Computed values

| compound | functional | remark | migration barrier of the pair of substitutional F and a vacancy on Ru sites (along [1-210]) [eV] | migration barrier of the pair of substitutional F and a vacancy on Ru sites (along [10-1-1]) [eV] | migration barrier of the interstitial F (along [1-210]) [eV] | migration barrier of the interstitial F (along [10-1-1]) [eV] |
|---|---|---|---|---|---|---|
| F diffusion along the (10-12)[1-210] symmetric tilt grain boundary in hcp Ru | DFT (PBEsol) | the same calculation in r2SCAN missed its lab check | 2.22 | 2.94 | 0.61 | 2.72 |